Simulation summary

Ga2SnTe (I-42d), (211) surface | r2SCAN+rVV10 | surface energy 0.64 J/m^2
La4AgTe3 (P2/c), (121) surface | r2SCAN+rVV10 | surface energy 0.66 J/m^2
Y$_{2}$Fe$_{12}$Co$_{5}$(0001) slab (R-3m, rhombohedral) | r²SCAN | surface energy 2.22 J/m^2
MnFe$_{8}$(332) slab (I4/mmm, tetragonal) | r²SCAN | surface energy 2.49 J/m^2
Sc2InN (P63/mmc), (0001) surface | r²SCAN | surface energy 1.61 J/m^2
HgIn$_{4}$As$_{4}$Se(11-23) slab (R3m, rhombohedral) | r2SCAN+rVV10 | surface energy 0.68 J/m^2
RbTbCdTe$_{3}$(010) slab (Cmcm, orthorhombic) | r2SCAN+rVV10 | surface energy 0.29 J/m^2
LuNi4As2 (P42/mnm), (301) surface, no spin | r²SCAN | surface energy 1.62 J/m^2
CaRuO$_{4}$(001) slab (P-1, triclinic) | r²SCAN | surface energy 0.48 J/m^2
SmCuIn2 (I4/mmm), (116) surface | r²SCAN | surface energy 1.09 J/m^2
Sm-type lithium(10-11) slab | r²SCAN | surface energy 0.53 J/m^2
LiLaW2O8 (P-1), (10-1) surface | r²SCAN | surface energy 0.55 J/m^2
La$_{4}$BiTe$_{7}$(100) slab (P-42m, tetragonal) | r2SCAN+rVV10 | surface energy 0.65 J/m^2
SrSm$_{2}$O$_{4}$ (strontium samarium oxide) (Fd-3m, cubic), (311) surface plane | r²SCAN | surface energy 1.15 J/m^2
Mg2Pd3In (R-3m), (02-21) surface | r²SCAN | surface energy 1.00 J/m^2
La$_{3}$IrSn(111) slab (Pnma, orthorhombic) | r²SCAN | surface energy 0.84 J/m^2
CaPr2Sn2 (P4/mbm), (310) surface | r²SCAN | surface energy 0.97 J/m^2
Er$_{9}$Fe$_{10}$Ge$_{10}$(010) slab (Immm, orthorhombic) | r²SCAN | surface energy 1.58 J/m^2
Ca$_{3}$SnH$_{2}$(201) slab (Cmcm, orthorhombic) | r²SCAN | surface energy 0.75 J/m^2
HfOS (hafnium oxysulfide) (P2$_{1}$3, cubic), (210) surface plane | r2SCAN+rVV10 | surface energy 1.36 J/m^2
ZrSnO$_{4}$(11-1) slab (P2/c, monoclinic) | r2SCAN+rVV10 | surface energy 1.54 J/m^2
Y$_{4}$Ga$_{2}$O(001) slab (Cmce, orthorhombic) | r²SCAN | surface energy 1.10 J/m^2
Ba3Ag3Zn (Cmcm), (011) surface | r²SCAN (remark: perhaps lowered by a distortion) | surface energy 0.48 J/m^2
Cu$_{2}$Se$_{3}$(201) slab (Pmma, orthorhombic) | r²SCAN | surface energy 0.35 J/m^2